When Ta4GeSiN2 (No. 187) is calculated with SCAN, the electronic DOS in a window of about ±0.2 eV centered on the Fermi energy is 0.397 states/eV per atom.
We ran DFT (PBEsol) on GaB4P4Sb (Imm2) and found that its electronic DOS in a window of about ±0.2 eV centered on the Fermi energy is 0.049 states/eV per atom.